DFT results

Q: What does r2SCAN give for Si_Ga near the interface of the Si3N4-capped polar faces of Al0.25Ga0.75N (cation-polar (0001) Al0.25Ga0.75N/Si3N4 interface #1, site 3.2 Å into Al0.25Ga0.75N) (remark: one site in one model; shallow levels aren't counted)?
A: The charge state with the lowest formation energy at every Fermi level in the Al0.25Ga0.75N gap is 1 e.